Crystal  System  Functional  Remark  V 2p3/2 XPS peak shift on the binding-energy scale (zero at V bonded to O and 3 Cl in gas-phase VOCl3) [eV]
α-cristobalite SiO2(101) with 4.9 single silanols per nm²  V atom (in ClOV; bonded to O and Cl, and to 2 O of the surface) of the adsorbed product of the step O-VOCl2* + H → O-VOCl* + HCl (earlier: VOCl3 binds at O-H and loses Cl as HCl), coverage 0.61 per nm²  PBEsol ΔSCF on r2SCAN+rVV10 geometries  not checked against measurements; the product may have lower forms; less sure, as electrons probably drifted into a level that the hole pulls down; about the mean of a spin-split line; less sure for a transition metal in a compound  -2.12